## Al₅W (P6₃22), Na atom occupying a W lattice site (Na_W), 1 out of 8
OFR2 results
electronic density of states near the Fermi level (within about 0.4 eV): 0.255 states/eV per atom

## La2PdGa (P4/mmm), (110) surface, 7.7 Å film
HSE06 hybrid DFT results
calculated band gap: 0.00 eV

## Pd₂ScTi (P4/mmm), neutral Pd-site vacancy (V_Pd), 32-atom host supercell
r2SCAN meta-GGA results
electronic density of states near the Fermi level (within about 0.4 eV): 1.045 states/eV per atom

## AlGa₄P₃Sb₂ (Cm), (010) face, film 6.1 angstroms in thickness
HSE06 hybrid DFT results
calculated band gap: 0.79 eV

## Pb2TaRuO6 (R-3), (11-20) surface, 8.5 Å film
HSE06 hybrid DFT results
electron affinity χ: 3.80 eV

## Nb₂Pt (I4/mcm), (101) face, film 12.0 angstroms in thickness
r2SCAN meta-GGA results
workfunction: 4.33 eV

## FeMg₄Pd₄Pt₅ (Cc), distant dopant pair
HISS results
remark: doubtful: it includes the strain energy of another functional's geometry
pairwise interaction energy ΔE_int (positive = repulsive): 0.277 eV

## Hg₂O₇Sb₂ pyrochlore, neutral Hg-on-Sb antisite (Hg_Sb), 44-atom host supercell
r2SCAN meta-GGA results
average outward relaxation of the first-neighbor shell around the defect: 0.145 Å
largest host-atom relaxation distance: 0.381 Å

## Mg8SiSn3 (Pm-3m)
PET-OMat-S (machine-learned potential) results
volume: 25.0 Å³ per atom

## Rh₅Sn (C2/m)
DFT (PBEsol) results
enthalpy of formation: -0.14 eV atom⁻¹

## CaLaSe2 (I41/amd), (001) surface, 17.8 Å film
HISS results
remark: doubtful: it includes the strain energy of another functional's geometry
specific surface energy: 0.48 J/m²

## TiCo2Pt (P4/mmm), neutral Pt vacancy, 32-atom cell
r2SCAN meta-GGA results
electronic density of states near the Fermi level (within about 0.4 eV): 0.560 states/eV per atom
near-E_F spin polarization: -78.35 %
net spin magnetisation per cell: 14.24 μ_B
largest local spin magnetic moment μ_spin: 1.397 μ_B

## Ca₂CsH₈Rb₃ (Amm2)
MACE-MPA-0+D3(BJ) (machine-learned potential) results
Hill-averaged shear modulus G_H: 13.77 GPa
E_VRH: 34.63 GPa
ω_max(Γ) of the simulation cell: 1329 cm-1
excess enthalpy over a mechanical mixture of I4/mmm Cs₂CaH₄ and I4/mmm Rb₂CaH₄: 2.515 meV per atom
VRH Poisson's ratio: 0.258
longitudinal sound speed in the polycrystalline material: 3.943 km s⁻¹

## Cu₃Pd₈ (C2/m)
HSE06 hybrid DFT results
calculated band gap: 0.00 eV

## TiPd (P21/m), (010) surface, 6.8 Å film
r2SCAN meta-GGA results
specific surface energy: 1.98 J/m²

## Ag₂Pd₁₇ZnZr₄ (I4mm)
GAM results
electronic density of states near the Fermi level (within about 0.4 eV): 0.337 states/eV per atom

## Ag₂Cr₃O₁₆Sc₂W (P4̄m2)
MS0 results
average electron effective mass: 1.67 m_0

## Fe₁₁Si₅ (Pm3̄m), Ge atom occupying a Fe lattice site (Ge_Fe) (next to 8 Fe), 1 out of 22
DFT (PBEsol) results
a: 5.510 Å
average distance from the dopant site to its 8 nearest neighbors: 2.384 Å
change in average atomic volume: 0.433 %

## CoPPd (P4/nmm)
r2SCAN meta-GGA results
a: 3.585 Å
length of lattice vector c: 5.798 Å

## CaMnOS (Cmc2₁)
r²SCAN+rVV10 results
remark: not the ground state
magnetization M: 1.25 μ_B/atom

## AlO₃Y (Pnma)
DFT (PBEsol) results
enthalpy of formation: -3.43 eV atom⁻¹
expt.: formation enthalpy = -1813.4 kJ/mol (perovskite, 298 K)

## Al₂CMn₂Y (P4/mmm), Si atom occupying a C lattice site (Si_C), 1 out of 4
PET-OMat-S (machine-learned potential) results
substitution energy: -0.32 eV

## B₂CS (I4̄2d), (110) face, film 8.8 angstroms in thickness
r²SCAN+rVV10 results
calculated band gap: 1.08 eV

## Ni₄P₂Yb (P4₂/mnm), (001) face, film 5.3 angstroms in thickness
r2SCAN meta-GGA results
specific surface energy: 1.89 J/m²

## W5RuPt4 (P4/mmm)
HSE06 hybrid DFT results
remark: doubtful: it includes the strain energy of another functional's geometry
enthalpy of formation: -0.17 eV atom⁻¹

## LaMn7O12 (Im-3)
PBEsol+DMFT results
largest paramagnetic-state d-shell local moment at long times: 3.957 μ_B
largest instantaneous d-shell moment m_inst: 4.035 μ_B

## O₂Pb (Pnnm)
DFT-LDA results
enthalpy of formation: -1.13 eV atom⁻¹
expt.: O2Pb (P42/mnm): formation enthalpy = -276.65 kJ/mol (298 K)

## CrP₂ (C2/m), (100) face, film 3.5 angstroms in thickness
r2SCAN meta-GGA results
specific surface energy: 1.37 J/m²

## TiMo3Ga2C2 (P3m1), Mn substituting for Mo (site 2 of 3), 1 in 12
HSE06 hybrid DFT results
electronic density of states near the Fermi level (within about 0.4 eV): 0.314 states/eV per atom
near-E_F spin polarization: -10.27 %
net spin magnetisation per cell: 3.505 μ_B
largest local spin magnetic moment μ_spin: 3.653 μ_B

## 6H hexagonal perovskite Ba₃O₉SrTa₂, N atom occupying an O lattice site (N_O) (5-fold site), 1 out of 18
r²SCANh results
calculated energy of the lowest unoccupied state relative to the highest occupied state: 2.069 eV
net spin magnetisation per cell: 1 μ_B
largest local spin magnetic moment μ_spin: 0.563 μ_B

## AlMgY (P6̄2m), (101̄0) face, film 12.6 angstroms in thickness
HSE12s results
electronic density of states near the Fermi level (within about 0.2 eV): 0.605 states/eV per atom

## ClSbSe (P6₃mc), nanosheet, 2L
r²SCAN+D3(BJ) results
calculated band gap: 0.85 eV